Q: What does CAM-B3LYP+SOC give for rhombohedral Al2AsIn2P3 [R3m]?
A: The theoretical direct gap Eg,dir is 4.125 eV.